DFT results

PET-MAD-S 1.6 (machine-learned potential) gives rhombohedral Ti8C5 [No. 166] ((0001) in-plane biaxial strain of +1.5%) an E_strained − E_unstrained of 6.521 meV per atom and an average in-plane stress (tensile positive) of 5.616 GPa.